formula	symmetry	system	theory	remark	energy relative to the R3m structure [meV/atom]
4H-SiC	-	initial structure: P63mc	PBEsol	-	-747.3
MgZnO2	R-3m	-	rSCAN	-	-17.51
wurtzite ZnS	P63mc	started as wurtzite	rev-vdW-DF2	doubtful: it includes the strain energy of another functional's geometry	1.97
SiSn	F-43m	-	GFN1-xTB (tight binding)	-	-4.47